DFT results

Mg2CoCd3 (#166) by MACE-MPA-0 (machine-learned potential) -> shear modulus (Hill average) 27.14 GPa, Young's modulus (Hill average) 71.34 GPa, elastic constant C11 97.33 GPa, elastic constant C12 49.44 GPa, elastic constant C13 43.90 GPa, elastic constant C33 108.0 GPa
NiSnBi2 (#156) by r2SCAN -> volume 30.9 Å³ per atom
Ag2InGaO4 (#10), 1 + 1 superlattice by HSE06 -> calculated band gap 1.70 eV
Mg4Ag6InHg (#10), 1 + 1 superlattice by r2SCAN -> mean distance from In to its 8 nearest neighbours 2.899 Å, mean distance from Hg to its 8 nearest neighbours 2.917 Å
FePdNi4 (#164), 1 + 1 superlattice by MGGAC -> net magnetic moment 1.02 μB per atom
MnPd2Pt2Ni3 (#107), 1 + 1 superlattice by vdW-DF2 -> density of states within about 0.4 eV of the Fermi level 1.347 states/eV per atom, spin polarisation near the Fermi level -9.69 %, largest spin moment on one atom 3.368 μB
TiPd2Al (#194) by PET-OMAD-S (machine-learned potential) -> formation energy -0.71 eV per atom
Ta2WAl (#123) by PBEsol -> formation energy -0.11 eV per atom